First-principles data

Within r²SCAN, Ta3W2Al6 (Cmmm) (remark: doubtful: the cell and its end members may not have kept one structure) is found to have a formation energy referenced to the Cmmm phases of Ta5Al6 and W5Al6 of -6.124 meV/atom.